Computed values

VBiO3 (space group Pnma, orthorhombic), (100)-oriented surface, 8.4 Å thin film; r2SCAN+rVV10; calculated band gap Eg: 0.40 eV
Ge7S2Se2Te3 (space group Cm, monoclinic), neutral interstitial Ge (Ge_i), supercell of 56 atoms; PBEsol; calculated energy separation between the highest filled and lowest empty states: 0.000 eV
GaAlAs2 (space group P-3m1); r²SCAN; lattice parameter a: 3.774 Å; unit cell dimension c: 6.058 Å; theoretical density: 5.480 g/cm^3; average nearest-neighbor distance: 2.641 Å; min. internuclear distance: 2.628 Å
In2Ga4P5Sb (space group Cm, monoclinic), Ga-site Sn (SnGa) (site 4 of 4), site fraction 1/12; PET-OMat-S+D3(BJ) (machine-learned potential); substitution energy: 0.90 eV
HfV2O7 (space group Pa-3), Sb substituting for Hf, 1 in 4; r2SCAN+rVV10; total magnetic moment per cell: 0.925 Bohr magnetons; largest single-site spin moment (m_max): 0.107 Bohr magnetons
Al3B3P4As2 (space group P3m1, trigonal); HSE06; calculated largest Eg near the Fermi energy: 0.991 eV; calculated energy separation between the highest filled and lowest empty states: 0.991 eV
theta-Al2Cu (space group I4/mcm, tetragonal), neutral Al monovacancy (VAl), in the aluminum-rich limit, using a cell of 24 atoms; PBEsol; defect formation energy: 1.45 eV
HfTiGe (space group P4/nmm, tetragonal); HSE06; electronic DOS in a window of about ±0.4 eV centered on the Fermi energy: 0.578 states/eV per atom
Ta6WMo5 (space group Immm), (001) surface, 13.5 Å film; r²SCAN; average nearest-neighbor distance: 2.747 Å; slab thickness between the outermost nuclei: 11.33 Å; min. internuclear distance: 2.708 Å
Pb2TaRuO6 (space group R-3, rhombohedral), (11-20)-oriented surface, 11.3 Å thin film; HSE06; VBM depth below vacuum: 5.36 eV
CdZn4SeTe4 (space group R3m); Stillinger-Weber (force field); single-crystal elastic constant C44: 21.46 GPa; νH: 0.320; longitudinal sound velocity vl (polycrystalline): 3.820 km s⁻¹; aggregate shear-wave velocity VS: 1.965 km s⁻¹; Debye temperature (elastic): 215.3 K
Ta3V2N5 (space group P-6m2); HSE06; electronic DOS in a window of about ±0.4 eV centered on the Fermi energy: 0.045 states/eV per atom
CuHg2GaSe4 (space group I-4, tetragonal); PBEsol; calculated energy separation between the highest filled and lowest empty states: 0.000 eV
Ta8Au (space group I4/mmm, tetragonal), (001)-oriented surface, 5.1 Å thin film; PBEsol; electronic DOS in a window of about ±0.2 eV centered on the Fermi energy: 1.306 states/eV per atom
Au12ZnCu3 (space group Im-3m); PBEsol; mean atomic volume: 15.8 Å^3/atom
PbSnS2 (space group P-1, triclinic), Sn-site Sb (SbSn), site fraction 1/8; HSE06 (remark: doubtful: the cells may differ in a second way, such as a distortion that only some of them made, so their differences needn't come from the stated change); calculated largest Eg near the Fermi energy: 0.607 eV; vs measured: undoped PbSnS2 (Pnma): optical gap = 1.05 eV
Ti4Zn (space group I4/mmm, tetragonal), neutral Ti monovacancy (VTi) (next to 8 Ti and 4 Zn), supercell of 25 atoms; r²SCAN; average nearest-neighbor outward relaxation at the defect site: -0.019 Å; largest host-atom relaxation distance: 0.136 Å
Cu2As2O7 (space group C2/c), N substituting for O (site 1 of 4), 1 in 28; r2SCAN+D3(BJ)-ATM (remark: not the ground state; doubtful: it includes the strain energy of another functional's geometry); substitution energy: 4.23 eV
NiAu4Cu5 (space group P4/mmm), (110) surface, 7.9 Å film; PBEsol; electronic DOS in a window of about ±0.2 eV centered on the Fermi energy: 0.433 states/eV per atom
La2Au6Al (space group P-3m1), neutral H interstitial, 27-atom cell; r2SCAN+D3(BJ)-ATM; electronic DOS in a window of about ±0.4 eV centered on the Fermi energy: 0.415 states/eV per atom
CaAu4Al8Si (space group P4mm, tetragonal), neutral Au monovacancy (VAu) (site 1 of 4), 28-atom cell, μi = μi(pure element); SevenNet-0 (machine-learned potential); defect formation energy: 1.98 eV
NbPd3Au5 (space group Imm2); r²SCAN; ΔHf: -0.16 eV per atom
Cu3Ag4AuAl (space group Cm); EAM (force field); GH: 36.53 GPa; modulus of elasticity (Hill average): 99.98 GPa; highest Gamma-point phonon wavenumber of the calculated cell: 249.1 cm⁻¹; E_mix (ref. Ag4Au4Al and Cu4Ag4Al, both Cm): -21.48 meV per atom; νH: 0.368; longitudinal sound velocity vl (polycrystalline): 4.170 km s⁻¹
RhPCl2 (space group P3m1), sheet, 3 layers; rVV10; calculated Eg (direct): 0.648 eV
MnPd6In (space group P4/mmm, tetragonal), neutral In monovacancy (VIn), supercell of 32 atoms; PBEsol+DMFT; largest lasting magnetic moment of any d shell in the paramagnetic regime: 4.146 Bohr magnetons; maximum instantaneous local moment of a d shell: 4.223 Bohr magnetons
V4MoIr5 (space group P4/mmm), (110) surface, 3.9 Å film; PET-MAD-S 1.6 (machine-learned potential); surface energy per unit area: 2.95 J/m²
CsSiTe3 (space group Cc, monoclinic), neutral Te monovacancy (VTe) (site 4 of 6), 40-atom cell, μi = μi(pure element); r²SCAN; defect formation energy: 1.45 eV
LaNiAs2 (space group P4/nmm, tetragonal), (100)-oriented surface, 5.9 Å thin film; mBEEF (remark: doubtful: it includes the strain energy of another functional's geometry); surface energy per unit area: 0.96 J/m²
Hf4Pt2NiPdGe4 (space group Cm, monoclinic); PET-OMat-S (machine-learned potential); ΔHf: -0.84 eV per atom
La4Rh (space group I4_1/amd, tetragonal), neutral Rh monovacancy (VRh), supercell of 30 atoms; rev-vdW-DF2; electronic DOS in a window of about ±0.4 eV centered on the Fermi energy: 1.286 states/eV per atom
LiVSi2O6 clinopyroxene (space group C2/c, monoclinic), (110)-oriented surface, 12.5 Å thin film; HISS; calculated band gap Eg: 3.94 eV
SrCuInSe3 (space group P2_1/m, monoclinic), (010)-oriented surface, 4.0 Å thin film; HSE06; surface energy per unit area: 0.26 J/m²